Calculated properties

Calculations on an In atom (bonded to 5 O; 3.66 Å from the defect) at an O vacancy holding two H (charge +2; as one H on metal and a hydroxyl; the missing O was bonded to 2 In and 2 Zn; nearest metals In at 1.9 Å, Zn at 2.1 Å, Zn at 2.2 Å, In at 2.6 Å and Zn at 3.7 Å) in a-In–Ga–Zn–O with cation ratio In:Ga:Zn = 5:1:3 with LAK on r2SCAN geometries (remark: such values missed their lab check, which had only other elements; a learned potential made the glass) yield a nuclear quadrupole interaction constant C_Q(¹¹⁵In) of -143 MHz.
Calculations on an In atom (bonded to 5 O; to 6 O without the defect; 2.92 Å from the defect) at interstitial H (charge +1; as a hydroxyl; nearest metals Ga at 2.4 Å, Ga at 2.6 Å, Ga at 2.6 Å, In at 2.6 Å and In at 2.9 Å) in a-In–Ga–Zn–O with cation ratio In:Ga:Zn = 3:2:1 with LAK on r2SCAN geometries (remark: such values missed their lab check, which had only other elements; a learned potential made the glass) yield a nuclear quadrupole interaction constant C_Q(¹¹⁵In) of 211 MHz.
With HSE06 on r2SCAN geometries, we obtain for an In atom (bonded to 5 O and 1 H; to 6 O without the defect; 1.96 Å from the defect) at an O vacancy with one H 4.4 Å away (charge +1; as H on metal; the missing O was bonded to 2 Ga and 1 Zn; the metals nearest to the vacant site are Ga at 1.8 Å, Ga at 2.0 Å, Zn at 2.7 Å, Zn at 2.9 Å and Zn at 3.2 Å) in amorphous InGaZnO₄ quenched at 3 K/ps (remark: such values missed their lab check, which had only other elements; a learned potential made the glass) a nuclear quadrupole interaction constant C_Q(¹¹⁵In) of -161 MHz.
Calculations on an In atom (bonded to 6 O; to 5 O without the defect; 2.77 Å from the defect) at interstitial H (charge -1; as a hydroxyl; nearest metals In at 2.5 Å, In at 2.6 Å, In at 2.6 Å, In at 2.8 Å and In at 2.9 Å) in indium zinc oxide (amorphous, 5 In per 1 Zn) with r²SCAN (remark: such values missed their lab check, which had only other elements; a learned potential made the glass; it may ionize in a larger cell; metals trap two of the electrons, and in HSE06 such forms are almost never as stable as charge +1; the sign means little, as η is near 1) yield a nuclear quadrupole interaction constant C_Q(¹¹⁵In) of 337 MHz and a quadrupolar asymmetry parameter ηQ of 0.98.
Calculations on an In atom (bonded to 6 O; 3.98 Å from the defect) at an O vacancy with one H 4.4 Å away (charge +1; as H on metal; the missing O was bonded to 1 In and 2 Ga; the metals nearest to the vacant site are Ga at 2.1 Å, Ga at 2.5 Å, In at 2.7 Å, In at 3.1 Å and Ga at 3.2 Å) in indium gallium oxide (amorphous, 2 In per 1 Ga) with LAK on r2SCAN geometries (remark: such values missed their lab check, which had only other elements; a learned potential made the glass) yield a nuclear quadrupole interaction constant C_Q(¹¹⁵In) of 122 MHz.
Calculations on an In atom (with a share of the trapped electrons; neighbours O at 2.11, 2.21, 2.27 and 2.52 Å; nearest metal In at 2.86 Å; 1.65 Å from the defect) at an O vacancy (charge 0; the missing O was bonded to 3 In and 1 Zn; nearest metals In at 1.6 Å, Zn at 1.8 Å, In at 2.0 Å, In at 2.9 Å and In at 3.7 Å) in indium zinc oxide (amorphous, 2 In per 1 Zn) with LAK on r2SCAN geometries (remark: such values missed their lab check, which had only other elements; a learned potential made the glass; includes a lasting rearrangement of the glass; the sign means little, as η is near 1) yield a nuclear quadrupole interaction constant C_Q(¹¹⁵In) of -327 MHz and a quadrupolar asymmetry parameter ηQ of 0.94.
With r²SCAN, we obtain for an In atom (with a share of the trapped electrons; neighbours O at 2.23, 2.29, 2.30 and 2.39 Å; nearest metal In at 3.07 Å; 1.78 Å from the defect) at an O vacancy with one H 2.2 Å away (charge -1; as H on metal; the missing O was bonded to 4 In; the metals nearest to the vacant site are In at 1.8 Å, In at 2.0 Å, In at 2.4 Å, In at 2.6 Å and In at 3.7 Å) in amorphous In-Ga-Zn oxide (In:Ga:Zn = 3:1:1) (remark: such values missed their lab check, which had only other elements; a learned potential made the glass; it may ionize in a larger cell; metals trap two of the electrons, and in HSE06 such forms are almost never as stable as charge +1) a nuclear quadrupole interaction constant C_Q(¹¹⁵In) of 233 MHz and a quadrupolar asymmetry parameter ηQ of 0.19.
With r²SCAN, we obtain for an In atom (bonded to 6 O; to 7 O without the defect; 2.62 Å from the defect) at interstitial H (charge -1; as a hydroxyl; nearest metals Ga at 2.3 Å, Ga at 2.6 Å, In at 2.6 Å, Ga at 2.6 Å and In at 2.7 Å) in indium gallium oxide (amorphous, 1 In per 1 Ga) (remark: such values missed their lab check, which had only other elements; a learned potential made the glass; metals trap two of the electrons, and in HSE06 such forms are almost never as stable as charge +1; includes a lasting rearrangement of the glass) a nuclear quadrupole interaction constant C_Q(¹¹⁵In) of -181 MHz and a quadrupolar asymmetry parameter ηQ of 0.39.
Calculations on an In atom (bonded to 5 O at 2.09 to 2.21 Å) in indium zinc oxide (amorphous, 1 In per 2 Zn) (melt-quench model no. 3, without defects) with r2SCAN with semicore states (remark: such values missed their lab check, which had only other elements; a learned potential made the glass) yield a nuclear quadrupole interaction constant C_Q(¹¹⁵In) of 233 MHz.
Calculations on an In atom (bonded to 6 O; 2.82 Å from the defect) at interstitial H (charge -1; as a hydroxyl; nearest metals In at 2.6 Å, In at 2.6 Å, In at 2.8 Å, In at 2.9 Å and Zn at 2.9 Å) in a-In–Ga–Zn–O with cation ratio In:Ga:Zn = 10:1:1 with LAK on r2SCAN geometries (remark: such values missed their lab check, which had only other elements; a learned potential made the glass; metals trap two of the electrons, and in HSE06 such forms are almost never as stable as charge +1; includes a lasting rearrangement of the glass; the sign means little, as η is near 1) yield a nuclear quadrupole interaction constant C_Q(¹¹⁵In) of -111 MHz.
Calculations on an In atom (bonded to 5 O; 3.73 Å from the defect) at an O vacancy holding one H (charge +1; as H on metal; the missing O was bonded to 2 In and 2 Zn; nearest metals Zn at 2.0 Å, In at 2.1 Å, In at 2.1 Å, Ga at 3.7 Å and Ga at 3.7 Å) in a-In–Ga–Zn–O with cation ratio In:Ga:Zn = 5:1:6 with LAK on r2SCAN geometries (remark: such values missed their lab check, which had only other elements; a learned potential made the glass; includes a lasting rearrangement of the glass) yield a nuclear quadrupole interaction constant C_Q(¹¹⁵In) of -67 MHz.
With LAK on r2SCAN geometries, we obtain for an In atom (bonded to 6 O; 3.60 Å from the defect) at an O vacancy (charge 0; the missing O was bonded to 3 In and 1 Ga; nearest metals In at 1.7 Å, In at 2.0 Å, Ga at 2.4 Å, In at 2.7 Å and In at 3.6 Å) in amorphous In-Ga oxide (In:Ga = 3:1) (remark: such values missed their lab check, which had only other elements; a learned potential made the glass) a nuclear quadrupole interaction constant C_Q(¹¹⁵In) of 189 MHz.